Computed values

We ran DFT (PBEsol) on CaRhN (space group #123) and found that its N(E) within ~0.4 eV of E_F is 0.412 states/eV per atom.
When a neutral Ru vacancy (8-fold site) in Ru3CoAl4 (space group P4/mmm) (32-atom cell) is calculated with optB88-vdW, the N(E) within ~0.4 eV of E_F is 0.660 states/eV per atom.
We ran optB86b-vdW on Sn4S7Te (space group Pm) and found that its N(E) within ~0.4 eV of E_F is 0.114 states/eV per atom.
When Sr at the Ba position (Sr_Ba) (18-fold site) in Ba3Ga5 (space group #194) (1 out of 12) is calculated with hybrid DFT (HSE06), the N(E) within ~0.4 eV of E_F is 0.327 states/eV per atom.
When Fe substituting for Co (site 6 of 6) in Ru3IrCo3 (space group P3m1) (16.7% Fe) is calculated with DFT (LDA), the N(E) within ~0.4 eV of E_F is 1.204 states/eV per atom and the DOS spin polarization near E_F is -8.78 %.
When K substituting for Sr (site 1 of 2) in Sr2CuO2ClBr (space group I4mm) (1 in 10) is calculated with SCAN+rVV10, the N(E) within ~0.4 eV of E_F is 0.153 states/eV per atom.
When Hf substituting for Zr (13-fold site) in Zr6ZnN (space group P-1) (1 in 18) is calculated with optB88-vdW, the N(E) within ~0.4 eV of E_F is 0.857 states/eV per atom.
We ran HISS+SOC on Y6AuSe5 (space group C2/m) and found that its N(E) within ~0.4 eV of E_F is 0.253 states/eV per atom.
We ran DFT (PBEsol) on Hf8Co4Sn3Sb (space group #8) and found that its N(E) within ~0.4 eV of E_F is 0.775 states/eV per atom and its alloy formation enthalpy from the P21/m parent compounds Hf2CoSn and Hf2CoSb is 1.350 meV/atom.
When a neutral Sc vacancy (site 1 of 3) in Sc3ZrO6 (space group P21/m) (40-atom cell) is calculated with TM, the N(E) within ~0.4 eV of E_F is 0.059 states/eV per atom.
We ran MS-B86bl on Mg2RhGa (space group #194) and found that its N(E) within ~0.4 eV of E_F is 0.515 states/eV per atom.
When Sb at the P position (Sb_P) (site 3 of 3) in Ca2AgCu3P4 (space group #115) (dopant: Sb, 25%) is calculated with DFT (LDA), the N(E) within ~0.4 eV of E_F is 0.340 states/eV per atom.
When SrCaCu4Al6 (space group #191) is calculated with DFT (r2SCAN) (remark: doubtful), the N(E) within ~0.4 eV of E_F is 0.297 states/eV per atom.
When Ag substituting for Nb in NbS (space group P3m1) (1 in 18) is calculated with vdW-DF3-opt2, the N(E) within ~0.4 eV of E_F is 0.578 states/eV per atom.
When a neutral Co-on-Pd antisite (Co_Pd) in CoPdO3 (space group #148) (supercell of 40 atoms) is calculated with hybrid DFT (HSE06) (remark: doubtful: the cells may be in different spin or electronic states, so their differences needn't come from the stated change), the N(E) within ~0.4 eV of E_F is 0.179 states/eV per atom and the total spin magnetic moment of the cell is 9 μ_B.
When Ti5TaC5 (space group #2) is calculated with SCAN+rVV10, the N(E) within ~0.4 eV of E_F is 0.343 states/eV per atom.